With GGA-PBEsol, we obtain for monolayer Al2Te3 in the α-In2Se3 structure (fixed-lattice homogeneous switching) (remark: not checked against measurements; the gap closes away from the polar form, so it's sensitive to the k-mesh) a polarisation reversal barrier of 66.97 meV per 5-atom cell.